Calculated properties

| Compound | Space group | Functional | Heat of formation [eV per atom] |
|---|---|---|---|
| Ba4AsSe3 | Pm-3m | GGA-PBEsol | -1.73 |
| intermetallic OsCoSn4 | No. 97 | GGA-PBEsol | -0.05 |